r²SCAN run on CoPd2Al8 in C2/m finished: average Bader volume per Co atom = 30.4 Å3, average Bader volume per Pd atom = 28.2 Å3, average Bader volume per Al atom = 10.0 Å3
r²SCAN run on FeVP in P2₁/m finished: shortest Fe–P bond length = 2.17 angstrom, shortest V–P bond length = 2.40 angstrom
r²SCAN run on Al₂Cu₂Ca in I4/mmm finished: calcium electric field gradient (V_zz) = -0.36 ×10²¹ V/m², calcium electric field gradient (EFG) asymmetry parameter = 0.00, magnitude of C_Q(Ca) = 0.357 MHz, position of the highest-frequency peak in the calcium NQR spectrum = 0.077 MHz, copper electric field gradient (V_zz) = 1.16 ×10²¹ V/m², copper electric field gradient (EFG) asymmetry parameter = 0.00
r²SCAN run on Ag4AuBi in Pmma finished: real part ε_1 of the complex permittivity for 633 nm light = -15, imaginary part of the dielectric function at 633 nm = 21
r²SCAN run on Ir₄ScLa in F4̄3m finished: reflectance dip wavelength = 540 nm, R at the reflectance dip = 65 %
r2SCAN+rVV10 run on Cu₂Ba₂Se₂S in C2/m finished: rate of change of the band gap with pressure = 7.0 meV/GPa, theoretical slope of E_g versus the natural logarithm of volume = -0.38 eV, theoretical volume deformation potential of the minimum direct band gap = -0.38 eV, modulus of hydrostatic compression = 54.8 GPa
r²SCAN run on SnCu₂Na₂S₄ in C2/m finished: N(E_F) including spin-orbit coupling = 0.03 per eV per atom
r2SCAN+U shifted to the HSE06 gap run on MnMg₃₀CuO₃₂ in P4/mmm finished: n(0) = 1.73, electronic part of the relative permittivity (ε_el) = 2.98, real part of the complex refractive index at 589 nm = 1.96, zero-frequency electronic birefringence Δn(0) = 0.069, Δn(589 nm) = 0.382, direct absorption onset at α = 1 μm⁻¹ = 2.23 eV
r2SCAN+rVV10 run on BaIn2Sb4 in Pnma finished: hole effective mass along a = 0.25 m_e, hole effective mass along the b axis = 0.29 m_e, c-axis hole effective mass = 0.46 m_e
r²SCAN run on AlZn₂Mg₅ in P6₃/mmc finished: theoretical electronic band gap = 0.00 eV
r²SCAN run on ZnIr₃V₂ in P4/mmm finished: E_form = -0.51 eV atom⁻¹
r2SCAN+rVV10 shifted to the HSE06 gap run on Sr6Te3SeS2 in C2/m finished: theoretical blueshift of the absorption onset from the bandgap = 0.67 eV, direct absorption onset at α = 10 μm⁻¹ = 3.48 eV, 589 nm absorption coefficient due to k-conserving transitions = 0.00 per μm, ideal PCE at 0.5 μm absorber thickness (direct transitions only) = 2.5 %